First-principles data

crystal  case  method  remark  mean V nearest-neighbour bond length [angstrom]  V off-centering distance [angstrom]  mean radius R1 of the replaced atom's first coordination shell in the dopant-free host [angstrom]
2H-phase MoSe2 (P63/mmc) with 4.17% V-for-Mo substitution (dopant concentration 6.7×10²⁰ cm⁻³)  bulk layered crystal, neutral dopants (q = 0) in a periodic array, cell vectors fixed at the undoped r2SCAN+rVV10 lattice, site symmetry -6m2  r2SCAN+rVV10  not checked against measurements  2.479  0.00  2.530